Computed values

La4Cu3MoO12 (P21/m) by r²SCAN -> second-order elastic constant C11 164 GPa, second-order elastic constant C12 99.7 GPa, second-order elastic constant C13 72.7 GPa, second-order elastic constant C22 187 GPa, second-order elastic constant C23 99.2 GPa, second-order elastic constant C33 164 GPa
AuIrSr3 (#12) by r²SCAN -> second-order elastic constant C11 37.5 GPa, second-order elastic constant C12 17.3 GPa, second-order elastic constant C13 12.5 GPa, second-order elastic constant C22 72.0 GPa, second-order elastic constant C23 23.8 GPa, second-order elastic constant C33 55.2 GPa
CoNiSn4 (#123) by r²SCAN -> second-order elastic constant C11 161 GPa, second-order elastic constant C12 79.9 GPa, second-order elastic constant C13 63.4 GPa, second-order elastic constant C33 176 GPa, second-order elastic constant C44 42.3 GPa, second-order elastic constant C66 57.2 GPa
C17H19NO2 (#4) by r²SCAN+rVV10 -> second-order elastic constant C11 16.7 GPa, second-order elastic constant C12 9.1 GPa, second-order elastic constant C13 8.9 GPa, second-order elastic constant C22 17.3 GPa, second-order elastic constant C23 9.3 GPa, second-order elastic constant C33 19.3 GPa
F6FeGe (#2) by r²SCAN+U -> second-order elastic constant C45 -6.0 GPa, second-order elastic constant C46 -8.9 GPa, second-order elastic constant C56 -2.6 GPa
Au2GaPd5 (#139) by r²SCAN -> second-order elastic constant C11 196 GPa, second-order elastic constant C12 149 GPa, second-order elastic constant C13 166 GPa, second-order elastic constant C33 198 GPa, second-order elastic constant C44 76.7 GPa, second-order elastic constant C66 37.5 GPa
In2SiTe (#122) by r²SCAN+rVV10 -> second-order elastic constant C11 66.9 GPa, second-order elastic constant C12 39.3 GPa, second-order elastic constant C13 38.2 GPa, second-order elastic constant C33 70.0 GPa, second-order elastic constant C44 29.1 GPa, second-order elastic constant C66 29.6 GPa
SSe2 (#1) by r²SCAN+rVV10 -> second-order elastic constant C44 3.8 GPa, second-order elastic constant C55 7.3 GPa, second-order elastic constant C66 2.4 GPa, second-order elastic constant C14 -0.9 GPa, second-order elastic constant C15 -0.2 GPa, second-order elastic constant C16 -0.9 GPa
Cs4F10Mg3 (#64) by r²SCAN -> second-order elastic constant C44 16.6 GPa, second-order elastic constant C55 21.3 GPa, second-order elastic constant C66 15.2 GPa
Ga6NiPt (#12) by r²SCAN -> second-order elastic constant C46 -3.7 GPa
Ba4GePd3 (#25) by r²SCAN -> second-order elastic constant C11 50.4 GPa, second-order elastic constant C12 22.5 GPa, second-order elastic constant C13 19.7 GPa, second-order elastic constant C22 50.1 GPa, second-order elastic constant C23 29.4 GPa, second-order elastic constant C33 32.0 GPa
Br5C2La4 (#71) by r²SCAN+rVV10 -> second-order elastic constant C44 6.1 GPa, second-order elastic constant C55 18.5 GPa, second-order elastic constant C66 25.6 GPa